With PBEsol+DMFT, we obtain for Cd3MnMg4S4Te4 in Cm, #8 a computed band gap of 2.00 eV. With r2SCAN+rVV10, we obtain for GaBiO3 in P2_1/c, #14 a computed band gap of 3.58 eV.